DFT-r2SCAN gives Pt$_{2}$Ca$_{5}$Sb in I4/mcm, tetragonal an electric field gradient V$_{zz}$ at Pt of -15.3 ×10²¹ V/m² and an asymmetry parameter of the electric field gradient at Pt of 0.78.
DFT-r2SCAN predicts that Mg6AuIn3 in P21/m has an electric field gradient V$_{zz}$ at Au of 6.87 ×10²¹ V/m², an asymmetry parameter of the electric field gradient at Au of 0.29, an absolute value of eQV_zz/h at the gold nucleus of 90.8 MHz and a highest zero-field quadrupole resonance frequency of the Au nuclei of 46.1 MHz.
DFT-r2SCAN predicts that Mg3IrPd2 in Cmmm has an electric field gradient V$_{zz}$ at Ir of 2.83 ×10²¹ V/m², an asymmetry parameter of the electric field gradient at Ir of 0.13, an absolute value of eQV_zz/h at the iridium nucleus of 55.9 MHz and a highest zero-field quadrupole resonance frequency of the Ir nuclei of 28.0 MHz.
DFT-r2SCAN predicts that IrRh$_{3}$La$_{2}$Si$_{4}$ in P-4m2, tetragonal has an electric field gradient V$_{zz}$ at Ir of 7.13 ×10²¹ V/m² and an asymmetry parameter of the electric field gradient at Ir of 0.00.
r2SCAN+rVV10 gives OsCs$_{3}$N$_{3}$ in P6$_{3}$/m, hexagonal an electric field gradient V$_{zz}$ at Os of 63.7 ×10²¹ V/m² and an asymmetry parameter of the electric field gradient at Os of 0.00.
DFT-r2SCAN predicts that Ba2AuSi3 in Fddd has an electric field gradient V$_{zz}$ at Au of 49.0 ×10²¹ V/m², an asymmetry parameter of the electric field gradient at Au of 0.03, an absolute value of eQV_zz/h at the gold nucleus of 648 MHz and a highest zero-field quadrupole resonance frequency of the Au nuclei of 324 MHz.
DFT-r2SCAN gives In$_{3}$Ir$_{2}$Y$_{2}$ in C2/m, monoclinic an electric field gradient V$_{zz}$ at Ir of 12.3 ×10²¹ V/m², an asymmetry parameter of the electric field gradient at Ir of 0.34, an absolute value of eQV_zz/h at the iridium nucleus of 242 MHz and a highest zero-field quadrupole resonance frequency of the Ir nuclei of 123 MHz.
DFT-r2SCAN gives PtNiZr$_{4}$ in I422, tetragonal an electric field gradient V$_{zz}$ at Pt of -10.7 ×10²¹ V/m² and an asymmetry parameter of the electric field gradient at Pt of 0.00.
DFT-r2SCAN predicts that Zn$_{6}$AuCu$_{3}$ in P2$_{1}$/m, monoclinic has an electric field gradient V$_{zz}$ at Au of -2.98 ×10²¹ V/m², an asymmetry parameter of the electric field gradient at Au of 0.84, an absolute value of eQV_zz/h at the gold nucleus of 39.4 MHz and a highest zero-field quadrupole resonance frequency of the Au nuclei of 21.9 MHz.
DFT-r2SCAN predicts that Bi$_{2}$AuPd$_{2}$ in C2/m, monoclinic has an electric field gradient V$_{zz}$ at Au of 18.5 ×10²¹ V/m², an asymmetry parameter of the electric field gradient at Au of 0.89, an absolute value of eQV_zz/h at the gold nucleus of 245 MHz and a highest zero-field quadrupole resonance frequency of the Au nuclei of 138 MHz.
DFT-r2SCAN gives Ir$_{2}$YbSr$_{7}$O$_{12}$ in R32, rhombohedral an electric field gradient V$_{zz}$ at Ir of -2.19 ×10²¹ V/m², an asymmetry parameter of the electric field gradient at Ir of 0.00, an absolute value of eQV_zz/h at the iridium nucleus of 43.3 MHz and a highest zero-field quadrupole resonance frequency of the Ir nuclei of 21.7 MHz.
DFT-r2SCAN gives Ga$_{2}$AuPd$_{8}$ in Immm, orthorhombic an electric field gradient V$_{zz}$ at Au of 3.64 ×10²¹ V/m², an asymmetry parameter of the electric field gradient at Au of 0.57, an absolute value of eQV_zz/h at the gold nucleus of 48.1 MHz and a highest zero-field quadrupole resonance frequency of the Au nuclei of 25.3 MHz.